Calculated properties

Pt3Si (C2/m), interstitial C / r2SCAN meta-GGA / binding energy of one added C atom: -3.57 eV / volume that one added C atom takes up: 12.9 Å³ / change of the cell's net moment with one C atom added: 0.00 μB
pyrochlore Y2Ru2O7, carbon interstitial / r2SCAN meta-GGA / binding energy of one added C atom: -2.87 eV / volume that one added C atom takes up: 11.2 Å³ / change of the cell's net moment with one C atom added: 2 μB